First-principles data

At the PBEsol level, the band of the bend of OH bonded to Si (mixed with the motion of the slab's own bonds; the 3rd highest in wavenumber of 3 such; one mode per cell) at the reacting site after the step Ge-O-H* + HfCl4 → Ge-O-HfCl3* + HCl (earlier: GeCl4 binds at O-H and loses Cl as HCl, then H2O replaces the grafted group's Cl with OH, releasing HCl (three times)) on hydroxylated (101) face of α-cristobalite SiO$_{2}$ with 4.9 OH nm⁻² present as single silanols (A$_{cell}$ = 1.6 nm²) (remark: not checked against measurements; the product may have lower forms; less sure, as it couples to atoms that were held) shows an integrated IR absorption intensity per cell, polarised along the surface normal of 58 km/mol.
According to PBEsol, the band of the rock of SiH2 bonded to C and Ge (mixed with the rock of CH3 bonded to Si; one mode per cell) at the reacting site after the step SiH3CH3(g) → SiH2CH3* + H* (at the two atoms of one dimer (bare Ge and bare Ge)) on otherwise H-covered Si(001)-2×1 (2.4 nm² cell) (remark: not checked against measurements; the product may have lower forms) has an integrated IR absorption intensity per cell, polarised along the surface normal of 0.9 km/mol.